1. Cu4ZrS4 [I-42m], (001) surface: r2SCAN meta-GGA specific surface energy 0.24 J m-2
2. tetragonal GaPd2LaSi(1 1 0) surface [P4/nmm, No. 129]: r2SCAN meta-GGA specific surface energy 1.29 J m-2
3. orthorhombic MoSiB(1 3 0) surface [Cmcm, No. 63]: r2SCAN meta-GGA specific surface energy 1.12 J m-2
4. orthorhombic perovskite yttrium scandate(0 0 1) surface: r2SCAN+rVV10 specific surface energy 1.70 J m-2
5. rhombohedral Mg2BaLi2Si2(01-15) surface [R-3m, No. 166]: r2SCAN+rVV10 specific surface energy 0.82 J m-2
6. trigonal BaGeTeO6(2-1-12) surface [P312, No. 149]: r2SCAN meta-GGA specific surface energy 0.86 J m-2
7. orthorhombic ReNb2Hf(0 1 5) surface [Immm, No. 71]: r2SCAN meta-GGA specific surface energy 2.70 J m-2
8. rhombohedral SnInTe(0001) surface [R-3m, No. 166]: r2SCAN meta-GGA specific surface energy 0.03 J m-2
9. AlB2-type magnesium diboride(0001) surface: r2SCAN+rVV10 specific surface energy 2.27 J m-2
10. tetragonal dimolybdenum boride(1 1 2) surface: r2SCAN meta-GGA specific surface energy 3.25 J m-2
11. tetragonal Cd4Te2SeS(1 0 2) surface [I-4, No. 82]: r2SCAN+rVV10 specific surface energy 0.43 J m-2
12. cubic SnPd2Y(1 0 0) surface [Fm-3m, No. 225]: GGA-PBEsol specific surface energy 1.36 J m-2
13. monoclinic Pd8Fe3(2 0 -5) surface [C2/m, No. 12]: r2SCAN meta-GGA specific surface energy 1.80 J m-2
14. beta-rubidium oxalate(1 1 1) surface: r2SCAN meta-GGA specific surface energy 0.23 J m-2
15. Fe2Ga3 [P-3m1], (11-20) surface: r2SCAN meta-GGA specific surface energy 1.35 J m-2
16. cubic BeZr(0 0 1) surface [Pm-3m, No. 221]: r2SCAN meta-GGA specific surface energy 2.47 J m-2
17. orthorhombic Bi2Cd(0 1 0) surface [Pnnm, No. 58]: r2SCAN+rVV10 (remark: perhaps lowered by a distortion) specific surface energy 0.52 J m-2
18. orthorhombic praseodymium gallate (PrGaO3) [Pnma, No. 62], (0 0 1)-oriented surface: r2SCAN meta-GGA specific surface energy 1.48 J m-2
19. monoclinic Zn2CdS3(0 1 0) surface [Cc, No. 9]: r2SCAN meta-GGA specific surface energy 0.50 J m-2
20. monoclinic V5TaC3(0 1 0) surface [C2/m, No. 12]: r2SCAN meta-GGA specific surface energy 2.83 J m-2
21. NiAs-type PbPt(21-30) surface: r2SCAN meta-GGA specific surface energy 0.77 J m-2
22. tetragonal CuZr2Sb3(0 0 1) surface [P-4m2, No. 115]: r2SCAN meta-GGA specific surface energy 0.68 J m-2
23. tetragonal Mo4VSi3(1 1 2) surface [I4/mcm, No. 140]: r2SCAN meta-GGA specific surface energy 2.59 J m-2
24. hexagonal Ga3Ti3C5(0001) surface [P63/mmc, No. 194]: r2SCAN meta-GGA specific surface energy 0.61 J m-2
25. CaPdBi [Pnma], (210) surface: r2SCAN+rVV10 specific surface energy 0.92 J m-2
26. orthorhombic AuY2Ge(1 1 1) surface [Amm2, No. 38]: r2SCAN meta-GGA specific surface energy 1.06 J m-2
27. monoclinic SnCdCu2Se2S2(1 0 0) surface [C2, No. 5]: r2SCAN meta-GGA (remark: may be polar) specific surface energy 0.84 J m-2
28. triclinic Cu2BiKS3(1 -1 0) surface [P-1, No. 2]: r2SCAN+rVV10 specific surface energy 0.46 J m-2
29. trigonal ZnAuLaP2(11-20) surface [P3m1, No. 156]: r2SCAN meta-GGA specific surface energy 0.79 J m-2
30. monoclinic manganese metasilicate (MnSiO3) [C2/c, No. 15], (0 1 0)-oriented surface: r2SCAN+U specific surface energy 0.92 J m-2
31. monoclinic Al3ScN4(0 1 0) surface [Cm, No. 8]: r2SCAN meta-GGA specific surface energy 1.89 J m-2
32. monoclinic RhCo4(1 0 -3) surface [P21/m, No. 11]: r2SCAN meta-GGA specific surface energy 2.22 J m-2